DFT results

the aqueous conversion of Si(OH)3(NH2) and H2SO4 into NH3 and Si(OH)3(OS(O)2(OH)) (non-ionized species at 1 mol·L⁻¹ in pure water, solvent not modeled explicitly) was studied in PBE0-D3(BJ)/SMD//B3LYP-D4 (remark: checked against only a few measurements), where its Gibbs energy of reaction at 25 °C equals -27.9 kJ/mol. Within r²SCAN with half a core hole, an O atom (neighbours Zn at 1.98 Å (which has 5 O), In at 2.19 Å (5 O), In at 2.24 Å (6 O), In at 2.37 Å (6 O); 2.38 Å from the defect) at an O vacancy (charge +2; the missing O was bonded to 2 In and 1 Zn; nearest metals In at 2.1 Å, Zn at 2.2 Å, In at 2.6 Å, In at 3.3 Å and In at 3.4 Å) in amorphous In-Ga-Zn oxide (In:Ga:Zn = 10:1:1) (1 eV broadening, energy scale calibrated to ZnO's measured peak) (remark: not checked against measurements; a learned potential made the glass) is found to have a peak cross-section of the O K-edge absorption (1st of 2 peaks) of 0.93 Mb and a peak cross-section of the O K-edge absorption (2nd of 2 peaks) of 1.02 Mb. the reaction Rh(CH2CHCH2)3* → Rh(CH2CHCH2)2* + CH2CHCH2* on Rh(111) precovered with 12.7 H per nm² (1.57 nm² cell) was studied in RPBE//rev-vdW-DF2 (remark: the clean surface was searched harder than the layer; DFT didn't follow the whole path; the clean surface's value is doubtful), where its energy of the transition state less that on the clean surface, both relative to the gas equals 0.00 eV. A nearest-neighbor C_i–N_i pair in Si (silicon) (lowest-energy configuration for each charge state) was studied in DD-r²SCAN, where its lowest principal value of the elastic dipole (positive if it expands the crystal) (charge 0) equals -0.4 eV, its middle principal value of the elastic dipole (positive if it expands the crystal) (charge 0) equals 6.5 eV and its highest principal value of the elastic dipole (positive if it expands the crystal) (charge 0) equals 24.9 eV. Within r2SCAN meta-GGA, an O vacancy near the interface of amorphous Al2O3 on bixbyite In2O3(001) (5.2 angstroms inside the Al2O3 (amorphous) from interface 1) (remark: one site in one model; shallow levels aren't counted; a nearby site is lower; a lower state of another sort isn't counted; a lower structure may be missing) is found to have a stable charge across the gap of bixbyite In2O3 of 2 e. the aqueous cleavage of the Si-N bond of Si(SiH3)(NH2)2-NHSiH3 (a cluster model of silicon-rich nitride) by H3PO4 (3 additional explicit water molecules, 1 M etchant, associative mechanism) was studied in PBE0-D3(BJ)/SMD//B3LYP-D4 (remark: this method missed its lab check; probably overstates the barrier, as another protonated group would leave first; ωB97M-V's Si-N barriers are far below those from measured etch rates), where its Gibbs energy barrier at 25 °C (largest rise from the reactants or any minimum reached first) equals 58.4 kJ/mol and its log10 of the Eyring rate per bond in s⁻¹ (25 °C, 1 mol/L of etchant) equals 2.6. Within r2SCAN meta-GGA, Ag_i in monoclinic hafnium oxide (space group P21/c, No. 14) (lowest-energy configuration for each charge state) (remark: not checked against measurements) is found to have a relaxation volume (charge +2, Fermi level at the valence band top) of 11.8 Å³ and a relaxation volume (charge +2, Fermi level at the conduction band bottom) of 13.5 Å³. Within CCSD(T)//ωB97X-D3(BJ), the gas-phase ion-pair formation e⁻ + SnH3(SiMe3) → SnH3⁻ + SiMe3⁺ + e⁻ (remark: not checked against measurements) is found to have a thermochemical threshold energy at 0 K of 7.34 eV. Within ωB97M-V//ωB97X-D3(BJ), the gas-phase dissociative ionization e⁻ + AuMe2(PMe3) → AuMe(PMe3)⁺ + CH3 + 2 e⁻ (remark: not checked against measurements) is found to have a thermochemical threshold energy at 0 K of 7.93 eV. the (10-10)-oriented 180° domain wall in Ga0.750La0.250N with the wurtzite structure (IDB* zigzag inversion boundary, a single random decoration of 216 lattice sites) was studied in PBEsol on r²SCAN+rVV10 geometries (remark: not checked against measurements; the walls aren't all flat), where its wall energy equals 90 mJ/m² and its mean barrier for the wall to move one step, held flat equals 375 mJ/m². The reaction [C5H7O2]* + Ru(EtCp)(dmpd) → dmpd* + [C5H7O2]Ru(EtCp)* (Ru(EtCp)(dmpd) = (2,4-dimethylpentadienyl)(ethylcyclopentadienyl)ruthenium) at a full inhibitor layer of acetylacetone (enol) (bound by Hacac → C5H7O2* + ½ H2; 3.4 per nm²), less one molecule per cell, on bare TiN(100) (1.78 nm² cell) was studied in rev-vdW-DF2//r²SCAN+rVV10 (remark: not checked against measurements; a structure isn't fully relaxed; from a constrained structure, not a true saddle), where its transition-state energy (relative to the separated reactants) equals 4.99 eV. Within r2SCAN meta-GGA, an N atom (bonded to 5 Ta at 2.03 to 2.15 Å; 4.3 Å into the electrode from the electrode's outer plane) in a stack of monoclinic HfO2(001) between TaN(001) electrodes (remark: one small model of the interface; the stack has a lower, rebuilt form) is found to have a Bader charge of N (ground state) of -1.68 e.